DFT (r2SCAN) run on the Si-rich antiphase boundary on (0 0 1) with displacement vector 1/3[0 0 -1] in C11b MoSi2 (remark: not checked against measurements) finished: antiphase boundary energy (at the chemical potential of elemental Si) = 2.625 J/m²
DFT (PBEsol) run on Al-rich antiphase boundary on (1 1 1) with displacement vector 1/2[1 0 0] in fluorite AuAl2 (remark: not checked against measurements) finished: antiphase boundary energy (at the chemical potential of elemental Al) = 0.773 J/m²
RPBE run on the Lu-rich antiphase boundary on (1 0 1) with displacement vector 1/2[1 -1 0] in L12 Al3Lu (remark: not checked against measurements) finished: antiphase boundary energy (at the chemical potential of elemental Al) = 0.770 J/m²
DFT (r2SCAN) run on (3 1 0) APB with antiphase vector 1/2[1 -1 1] in NiAl (CsCl prototype) (remark: not checked against measurements) finished: antiphase boundary energy = 1.207 J/m²
RPBE run on relaxed (1 1 0) fault (1/2[1 -1 1] APB → R ≈ [0.67 -0.67 0.5]) in the CsCl-type phase of IrAl (remark: not checked against measurements; it slid to another displacement vector as it relaxed) finished: antiphase boundary energy = 0.440 J/m²
DFT (PBEsol) run on the Li-rich antiphase boundary on (1 0 0) with displacement vector 1/2[1 -1 0] in L12 Al3Li (remark: not checked against measurements) finished: antiphase boundary energy (at the chemical potential of elemental Al) = 0.152 J/m²